With r2SCAN, we obtain for KRbLiVTe₄ [I4̄] a direction-averaged hole mass mh (harmonic mean) of 1.970 mₑ. Calculations on ZrTaMo3 [Fmm2] with r2SCAN yield an average DOS within approximately ±0.4 eV of the Fermi level of 0.788 states/eV per atom. With optB88-vdW, we obtain for Mo5S2Se6Te2 [P3m1] (remark: doubtful: it includes the strain energy of another functional's geometry) a formation enthalpy of -0.42 eV per atom. With r2SCAN, we obtain for Cu₂GeS₂Te [Imm2] (uniaxial strain ε = -2% along [010]) a volume of 20.7 Å³ per atom.